First-principles data

beta-Ga2O3 (space group C2/m), Br on O's site, threefold (two octahedral Ga neighbors) O site, charge +1, no free-carrier scattering, 1e20 defects/cm³ | HSE06 (partly with r2SCAN force constants) + T-matrix and Boltzmann transport (remark: the same calculation in r2SCAN missed its lab check on dopants that give free carriers; the defect's scattering is probably a little low) | mode-averaged phonon-defect scattering rate at ν = 1.5 THz: 3.4 ns⁻¹ | mode-averaged phonon-defect scattering rate at ν = 2 THz: 22 ns⁻¹ | mode-averaged phonon-defect scattering rate at ν = 3 THz: 51 ns⁻¹ | mode-averaged phonon-defect scattering rate at ν = 4 THz: 100 ns⁻¹ | mode-averaged phonon-defect scattering rate at ν = 6 THz: 110 ns⁻¹
diamond-cubic germanium, I at a substitutional site, charge +1, no free-carrier scattering, 1e20 defects/cm³ | PBEsol (partly with r2SCAN force constants) + T-matrix and Boltzmann transport (remark: the same calculation in r2SCAN missed its lab check on dopants that give free carriers; rough, as its electronic state depends on the k-points; the host's gap nearly or wholly closes in this functional; the force constants are rough) | mode-averaged phonon-defect scattering rate at ν = 0.5 THz: 0.31 ns⁻¹ | mode-averaged phonon-defect scattering rate at ν = 1 THz: 11 ns⁻¹ | mode-averaged phonon-defect scattering rate at ν = 1.5 THz: 160 ns⁻¹ | mode-averaged phonon-defect scattering rate at ν = 2 THz: 100 ns⁻¹ | mode-averaged phonon-defect scattering rate at ν = 3 THz: 84 ns⁻¹ | mode-averaged phonon-defect scattering rate at ν = 4 THz: 86 ns⁻¹
ZnInGaO4 (indium gallium zinc oxide) (space group R3m), La replacing In, ordered model, neutral, 1e20 defects/cm³ | PBEsol (partly with r2SCAN force constants) + T-matrix and Boltzmann transport (remark: the same calculation in r2SCAN missed its lab check; the real, disordered material conducts heat much less well) | mode-averaged phonon-defect scattering rate at ν = 1.5 THz: 2.8 ns⁻¹ | mode-averaged phonon-defect scattering rate at ν = 2 THz: 21 ns⁻¹
3C-SiC (space group F-43m), Ca on C's site, charge +2, Ca relaxed off the site, no free-carrier scattering, 1e20 defects/cm³ | r2SCAN + T-matrix and Boltzmann transport (remark: this method missed its lab check on dopants that give free carriers; the defect's scattering is probably a little low) | mode-averaged phonon-defect scattering rate at ν = 2 THz: 0.68 ns⁻¹ | mode-averaged phonon-defect scattering rate at ν = 3 THz: 8.9 ns⁻¹ | mode-averaged phonon-defect scattering rate at ν = 4 THz: 310 ns⁻¹ | mode-averaged phonon-defect scattering rate at ν = 6 THz: 120 ns⁻¹ | mode-averaged phonon-defect scattering rate at ν = 8 THz: 170 ns⁻¹ | mode-averaged phonon-defect scattering rate at ν = 12 THz: 170 ns⁻¹